Calculated properties

crystal & symmetry & system & functional & result \\
\hline
o-HfO$_2$ & #29 & - & DFT (r2SCAN) & magnetization M 0.00 Bohr magnetons per atom \\
rhombohedral BaSn$_2$(OH)$_6$ & #148 & - & HSE06 with spin-orbit coupling where it matters, averaged at 300 K, over all directions & HSE06 mean hole effective mass m$_h$* 1.06 m0 \\
triclinic ordered Cs$_2$Te$_{1.5}$S$_{1.5}$ & #1 & - & an optimally tuned hybrid (PBE-based) & short-range HFX fraction α$_{SR}$ (tuned) 33.2 %; spread of the WF selected for tuning 5.11 Å² \\
LiAl2Ti2NbO10 & Amm2 & - & DFT (r2SCAN) & shear modulus 73 GPa; E 189 GPa \\
rhombohedral ordered Al$_2$Sn$_{0.5}$Ge$_{0.5}$Sb$_2$ & #160 & temperature: 300 & Boltzmann equation in r2SCAN+rVV10 & isotropically averaged lattice contribution to the thermal conductivity at 300 K (vdW-corrected r2SCAN) 34.1 W/m·K; 300 K lattice thermal conductivity (LTC) in the lowest-κ direction from r2SCAN Boltzmann transport calculations 25.80 W/m·K; anisotropy factor κ$_{lat}$(max)/κ$_{lat}$(min) at T = 300 K from the BTE with the r2SCAN meta-GGA 1.48; mean ratio of phonon line width to phonon frequency at 300 K (DFT-BTE, r2SCAN) 0.29 %; coherence fraction κ$_C$/(κ$_P$ + κ$_C$) at 300 K from r2SCAN BTE calculations 0.35 % \\
MgCd7Te16 & P-1 & temperature: 900, bands: hse06, carriers: electrons, doping: 19 & strained cells' stresses (r2SCAN+rVV10) & longitudinal elastic modulus (AMSET input) 71 GPa \\
rhombohedral NaBiTi$_2$O$_6$ & #146 & - & r2SCANh & V/N 11.7 A^3/atom \\
CaB2O4 & Pbcn & - & the Bethe-Salpeter equation (on r2SCAN's bands) & S$_1$ exciton binding energy (BSE) 1.302 eV; E(first bright exciton) − E(S$_1$) 483 meV; energy of the first non-dark singlet exciton relative to the lowest singlet 0.000 meV; total oscillator strength per unit volume of the lowest-energy bright exciton 1.15 per nm³; oscillator strength f of the lowest-energy bright exciton, maximized over light polarization 3.5 per nm³; ΔE$_{ST}$ 171.8 meV \\
monoclinic BaC & #12 & - & DFT (r2SCAN) & mass density 3.57 g/cm³; ΔE vs. competing phases 31 meV per atom; cohesion energy 4.91 eV/atom; density of states at the Fermi level 0.64 per eV per atom \\
monoclinic Y$_2$Zr$_3$Pt$_6$Sb$_6$ & #8 & - & DFT (r2SCAN) & theoretical Kane parameter E$_p$ for the transition across the lowest direct bandgap 1.61 eV \\
orthorhombic Al$_3$B$_8$ & #69 & spin-orbit: if heavy & linear response in r2SCAN & λ 0.47 \\
bcc SF$_6$ & - & - & rev-vdW-DF2 & magnetization M 0.00 Bohr magnetons per atom \\